[hybrid DFT (HSE06)] Pd3Ti2 (010) (space group No. 63), slab thickness = 4.7 Å: density of states within about 0.4 eV of the Fermi level = 0.645 states/eV per atom
[DFT (r2SCAN)] YZnGe (space group P63/mmc), Al substituting for Zn, 1 in 12: density of states within about 0.4 eV of the Fermi level = 0.242 states/eV per atom
[hybrid DFT (HSE06)] NbTiHf2N4 (space group No. 119): density of states within about 0.4 eV of the Fermi level = 0.355 states/eV per atom
[DFT (r2SCAN)] InNi6Ta (space group No. 123), substitutional manganese impurity at the nickel site (Mn_Ni) (next to 2 In, 8 Ni and 2 Ta), 1/24 substitution: density of states within about 0.4 eV of the Fermi level = 0.422 states/eV per atom, spin polarisation near the Fermi level = -19.88 %, net spin moment of the cell = 3.555 μB, largest spin moment on one atom = 3.535 μB
[DFT (r2SCAN)] CuMn5S8 (space group F-43m), neutral S vacancy (next to 1 Cu and 3 Mn), 28-atom cell: density of states within about 0.4 eV of the Fermi level = 0.502 states/eV per atom, spin polarisation near the Fermi level = 32.57 %, net spin moment of the cell = 20.35 μB, largest spin moment on one atom = 3.674 μB
[r²SCAN+SOC] AgPd3La2P4 (space group No. 115), neutral palladium-site vacancy (V_Pd) (4-fold site), 40 atoms/cell: density of states within about 0.4 eV of the Fermi level = 0.316 states/eV per atom
[DFT (r2SCAN)] GaAuSc (space group No. 187), substitutional mercury impurity at the gallium site (Hg_Ga), 1/12 substitution: density of states within about 0.4 eV of the Fermi level = 0.438 states/eV per atom
[DFT (LDA)] SrRh2B2N (space group I4/mmm), Ca substituting for Sr, 1 in 5: density of states within about 0.4 eV of the Fermi level = 0.302 states/eV per atom
[DFT (PBEsol)] In5Cu3Ni2 (space group No. 8): density of states within about 0.4 eV of the Fermi level = 0.335 states/eV per atom
[rVV10] W3TaSe7Te (space group No. 156) (remark: doubtful: the cells may be in different spin or electronic states, so their differences needn't come from the stated change): density of states within about 0.4 eV of the Fermi level = 0.274 states/eV per atom
[DFT (PBEsol)] GaMg8 (space group No. 139), substitutional silicon impurity at the gallium site (Si_Ga), 1/8 substitution: density of states within about 0.4 eV of the Fermi level = 0.389 states/eV per atom
[DFT (PBEsol)] Ta2Nb4C3N3 (space group P-3m1), neutral Nb vacancy (site 1 of 2), 48-atom cell: density of states within about 0.4 eV of the Fermi level = 0.315 states/eV per atom
[DFT (PBEsol)] RuNbK2O6 (space group No. 225): density of states within about 0.4 eV of the Fermi level = 0.483 states/eV per atom
[DFT (r2SCAN)] Nb2C (space group No. 58): density of states within about 0.4 eV of the Fermi level = 0.425 states/eV per atom
[OFR2] Au2Ag (space group Fddd), Cd substituting for Ag, 1 in 8: density of states within about 0.4 eV of the Fermi level = 0.296 states/eV per atom
[DFT (LDA)] InTi2ZrB (space group No. 10), substitutional hafnium impurity at the zirconium site (Hf_Zr), 1/6 substitution: density of states within about 0.4 eV of the Fermi level = 0.708 states/eV per atom
[r²SCAN+D3(BJ)] Cu4Ca2GeAs3 (space group No. 115): density of states within about 0.4 eV of the Fermi level = 0.264 states/eV per atom
[TASK] Hf3MoC2Si2 (space group P3m1): density of states within about 0.4 eV of the Fermi level = 0.266 states/eV per atom
[DFT (r2SCAN)] Sr3Ni4Sb4 (space group I-42m), neutral Sb-on-Ni antisite, 33-atom cell: density of states within about 0.4 eV of the Fermi level = 0.598 states/eV per atom
[DFT (r2SCAN)] Ni3CrTe4 (space group No. 215), neutral chromium antisite on the tellurium site (Cr_Te), 32 atoms/cell: density of states within about 0.4 eV of the Fermi level = 0.680 states/eV per atom, spin polarisation near the Fermi level = 7.82 %, net spin moment of the cell = 10.81 μB, largest spin moment on one atom = 3.976 μB
[rev-vdW-DF2] Pb4ZrHf3Mg8 (space group No. 139): density of states within about 0.4 eV of the Fermi level = 0.508 states/eV per atom
[v2-sregTM] cubic perovskite NbBaO3 (space group No. 221), substitutional antimony impurity at the niobium site (Sb_Nb), 1/8 substitution (remark: doubtful: the k-mesh, or the interpolation on it, may be too coarse): density of states within about 0.4 eV of the Fermi level = 0.318 states/eV per atom
[hybrid DFT (HSE06)] Fe6BGe2 (space group No. 189), substitutional lead impurity at the germanium site (Pb_Ge), 1/6 substitution: density of states within about 0.4 eV of the Fermi level = 0.361 states/eV per atom, spin polarisation near the Fermi level = -26.76 %, net spin moment of the cell = 46.66 μB, largest spin moment on one atom = 2.962 μB
[DFT (r2SCAN)] La2NiCuGe4 (space group C2): density of states within about 0.4 eV of the Fermi level = 0.334 states/eV per atom
[vdW-DF-cx] CdZn3Pt4La3 (space group No. 8): density of states within about 0.4 eV of the Fermi level = 0.521 states/eV per atom
[DFT (r2SCAN)] In6Co (space group No. 123), neutral indium-site vacancy (V_In) (site 2 of 3), 28 atoms/cell: density of states within about 0.4 eV of the Fermi level = 0.581 states/eV per atom
[hybrid DFT (HSE06)] Mg2PdAu6 (space group C2/m): density of states within about 0.4 eV of the Fermi level = 0.242 states/eV per atom
[DFT (PBEsol)] AlAu4 (space group No. 198): density of states within about 0.4 eV of the Fermi level = 0.270 states/eV per atom
[DFT (LDA)] Nb2Ru3Cu3 (space group No. 164): density of states within about 0.4 eV of the Fermi level = 0.601 states/eV per atom
[DFT (LDA)] SnZnCu2Se2Te2 (space group No. 42), substitutional magnesium impurity at the copper site (Mg_Cu), 1/8 substitution: density of states within about 0.4 eV of the Fermi level = 0.213 states/eV per atom
[HSE12] Hf3Ti4C2N5 (space group R3m), O substituting for N (site 2 of 5), 20% O (remark: doubtful: the average over energy may be far from the value at the Fermi level itself, and can even change the other way): density of states within about 0.4 eV of the Fermi level = 0.245 states/eV per atom
[OFR2] Zn7Al (space group C2/m): density of states within about 0.4 eV of the Fermi level = 0.327 states/eV per atom